[revTPSS] Al3AsSb2 [P3m1, no. 156], biaxially strained by -3% in the (10-10) plane, cell otherwise fixed: hole mass (harmonic mean over directions) = 0.229 m_e, energy relative to the unstrained cell = 23.24 meV/atom, mean in-plane stress, positive in tension = -4.795 GPa